Simulation summary

1. TaWSe4 (Pmma): r²SCAN+rVV10 (remark: the magnetic order is undecided) net magnetization 0.07 μB/atom
2. cubic BaO4Sr3 (Pm-3m, No. 221): r²SCAN net magnetization 0.00 μB/atom